Simulation summary

crystal	case	functional	remark	additional s electron count in the atom's sphere compared with its defect-free value
low-density non-crystalline InGaZnO4 (mass density 5.24 g/cm³)	Zn atom (with a share of the trapped electrons; neighbours O at 1.92 and 1.95 Å; nearest metal In at 2.53 Å; 2.09 Å from the defect) at an O vacancy (charge 0; the missing O was bonded to 2 In and 1 Zn; nearest metals In at 1.8 Å, Zn at 2.1 Å, In at 2.5 Å, Ga at 3.1 Å and Ga at 3.6 Å)	DFT (r2SCAN)	a learned potential made the glass	0.08